formula & space group & case & method & remark & theoretical band gap [eV] & experiment \\
\hline
Mg₅FeY₃ & P6̄2m, hexagonal & on the lattice of Y3FeIn5 & hybrid DFT (HSE06) & - & 0.00 & - \\
InLaCa₂S₄ & P2/m, monoclinic & - & r2SCAN0 & - & 1.21 & - \\
HgLi₂SiSSe₃ & Cm, monoclinic & - & PBE0 & - & 2.91 & - \\
ScLu₃Ge₄ & Cm, monoclinic & - & hybrid DFT (HSE06) & - & 0.00 & - \\
CFN & Pmmn, orthorhombic & - & DD-r2SCANH & - & 10.79 & - \\
epsilon-iron monosilicide & - & -1.5% uniaxial strain along [110] & DFT (PBEsol) & doubtful: the gap is so narrow that the bands may be crossed or inverted & 0.08 & unstrained FeSi (B20 (ε), P213): band gap = 0.05 eV \\
ZnCuIrMg & Pmmm, orthorhombic & - & optPBE-vdW & - & 0.00 & - \\
BiRhSe & P2₁3, cubic & +1% biaxial strain in the (111) plane & DFT (PBEsol) & - & 0.16 & - \\
sulphur & P2₁/c, monoclinic & - & HSE06+D3 & - & 3.52 & S (orthorhombic, Fddd): band gap = 2.6 eV \\
MgCd₃S₃Se & Amm2, orthorhombic & - & hybrid DFT (HSE06) & - & 2.23 & - \\
Ni3PO7 & R3m & - & SCAN & not the ground state; doubtful & 0.00 & - \\
antiperovskite tetracobalt nitride & - & at 16 GPa & SCAN & - & 0.00 & - \\
B₈P₆SbAs & Amm2, orthorhombic & -2.4% uniaxial strain along [001] & hybrid DFT (HSE06) & - & 1.43 & - \\
Ni₃Zn & I4/mmm, tetragonal & - & DFT (r2SCAN) & - & 0.00 & - \\
Ni₂Fe & Pnma, orthorhombic & - & DFT (r2SCAN) & - & 0.00 & - \\
SnGeSeTe & Pmmm & at 2 GPa & hybrid DFT (HSE06) & - & 0.00 & - \\